Computed values

| Crystal | Symmetry | Functional | Result | observed |
|---|---|---|---|---|
| rhombohedral magnesium sulphite | R-3 | r²SCAN | formation energy -2.0 eV/atom | MgSO3 (phase not stated): formation enthalpy = -1013 kJ/mol (298 K) |
| tetragonal Ti21N23 | P4/mmm | PBEsol, for its lowest face | surface energy 0.46 J/m²; work function 3.93 eV | - |